Computed values

Within r2SCAN+U, 2H-CuYO₂ is found to have a K_0 of 126 GPa.

Within r²SCAN, Ga₂Fe₃Li₃Se₈ [P4̄] is found to have a K_0 of 45 GPa.

Within r²SCAN, FeMnSi₂ [P2₁] is found to have a net magnetic moment μ of 0.79 μB/atom.

Within r2SCAN+U, scaled to measurement, CaSi₂Se₅ [Cmce] (ion: Mn2+) is found to have a Mn²⁺ luminescence energy from r2SCAN+U of 1.54 eV.

Gd3Al4SiO11N [F222] was studied in r²SCAN, where its K_0 equals 187 GPa.

Within r²SCAN, Ti₄PtO₁₀ [I4₁/a] is found to have a K_0 of 187 GPa.

Within HSE06, with r2SCAN's spin-orbit correction, KCuTe [P63/mmc] (light: sun, lifetime: 1, gap: HSE06, bands: semilocal) is found to have a computed energy gap of the cell's light-absorbing material of 1.63 eV.

Hᵢ in SnMgCu₂Te₄ [I4̄2m] was studied in r2SCAN+rVV10, where its effective volume of one added hydrogen atom equals -1.8 Å³ and its net spin moment change of the simulation cell after inserting one hydrogen atom equals 0.00 μB.

Within a fit to the RPA's screening (on r2SCAN's bands), RhLaSe₃ [Pnma] is found to have a range-separation parameter μ of 1.31 Å⁻¹.

Within r²SCAN, Co₅Ta (120) [Pmmn] is found to have a WF of 4.63 eV.

TiPbI₆ [P3̄m1] was studied in r2SCAN+rVV10, where its mean atomic volume equals 44.4 A^3/atom.

Al₂Ru₃FeTa₂ [P4̄m2] was studied in r²SCAN, where its crystal density equals 11.41 g/cc, its energy relative to competing phases equals 23 meV per atom and its cohesive energy (E_coh) equals 6.51 eV atom⁻¹.

Within r²SCAN, Ta2Ni4Ir3Al6 [R3m] is found to have a crystal density of 10.57 g/cc, an energy relative to competing phases of 85 meV per atom, a cohesive energy (E_coh) of 5.84 eV atom⁻¹ and an electronic DOS g(E_F) of 0.36 per eV per atom.

Ag₂VO₄H (001) [P2₁] was studied in r2SCAN+rVV10, where its valence band maximum below the vacuum level equals 6.72 eV.

Within r2SCAN+rVV10, GaTi₄ZrHfCsSi₉Te₂ [Pmm2] is found to have a formation energy from the elements of -0.68 eV atom⁻¹.

Within r²SCAN, PaInO₃ [R3m] (NSP calculation) is found to have a computed energy gap of 1.96 eV.